| compound | system | functional | remark | core-level C 1s binding-energy shift (relative to C bonded to 3 H and Si in gaseous SiMe3(NMe2)) [eV] |
|---|---|---|---|---|
| (101) face of alpha-cristobalite SiO₂ carrying 4.9 hydroxyls per square nanometre as single silanols | C atom (in C3H8Si; bonded to 3 H and Si; one of 2 alike) of the adsorbed product of the step O-SiMe3* + H → O-SiMe2(CH2)* + H2 (earlier: SiMe3(NMe2) binds at O-H and loses NMe2 as HNMe2), coverage 0.61 per nm² | PBEsol ΔSCF on r2SCAN+rVV10 geometries | not checked against measurements; the product may have lower forms | -0.01 |